Simulation summary

According to r²SCAN, Ge2 Pb3 Se8 Sr1 (space group C2) has an average distance d$_{avg}$ from Sr to the 8 nearest atoms of 3.275 Å and an average distance d$_{avg}$ from Pb to the 8 nearest atoms of 3.298 Å.

According to HSE, neutral Li at an interstitial site ($\mathrm{Li_{i}}$) in Pb7 S1 Se4 Te2 (space group C2/m) (supercell of 42 atoms) has a calculated widest DOS gap near the Fermi level E$_F$ of 0.825 eV and a calculated E$_{LUMO}$ − E$_{HOMO}$ of 0.000 eV.

According to r²SCAN, the (11-20) surface plane of In1 Se3 Y1 (space group R3c) (3.5 Å thick) (remark: doubtful: it includes the strain energy of another functional's geometry) has a surface formation energy of 0.61 J/m².

According to HSE, a neutral O vacancy (3-fold site) in ScBiRu2O6 (space group R3) (30-atom cell, from the pure elements) (remark: doubtful: it includes the strain energy of another functional's geometry) has an E$_f$ of 3.96 eV.

According to r²SCAN, LiO2Cl (space group P42/ncm) has a calculated lowest direct band-gap energy E$_{dir}$ of 3.123 eV.

According to r2SCAN+D3(BJ), Bi1 Sb3 Se4 Te2 (space group Cm) has a m$_h$* (harmonic average over directions) of 0.395 m0.

At the GGA-PBEsol level, the (110) surface plane of S4 Sn1 Zr1 (space group Imma) (10.3 Å thick) shows a CBM depth below vacuum of 5.10 eV.

According to MS-PBEl, the (0001) surface plane of Li2 Si1 Zn1 (space group P6$_3$/mmc) (16.3 Å thick) (remark: doubtful) has a work function φ of 2.08 eV.

According to optB88-vdW, Cl6 Mg1 Mn2 (space group C2/m) (remark: not the ground state) has a max. atomic spin moment m$_s$ of 4.603 Bohr magnetons.

According to GGA-PBEsol, Cd1 Cs2 Ge1 O2 S2 (space group C2) has an atomic volume of 25.1 Å3/atom.

At the GGA-PBEsol level, a neutral Si self-interstitial ($\mathrm{Si_{i}}$) in Ba1 O8 Si2 U1 (space group Cmcm) (24-atom simulation cell, with respect to the elemental phases) shows an E$_f$ of 3.86 eV.

According to DFT-LDA, a substitutional Ge impurity at the Sc site ($\mathrm{Ge_{Sc}}$) in rock-salt scandium monosulphide (1 out of 16) (remark: doubtful: it includes the strain energy of another functional's geometry) has a substitutional energy of 4.28 eV.